When tetragonal InCuPt2 (P4/mmm) (-2% strain applied along the [100] axis) is calculated with PW91, the mean density of states in a window of roughly ±0.2 eV centred on EF is 0.278 states/eV per atom.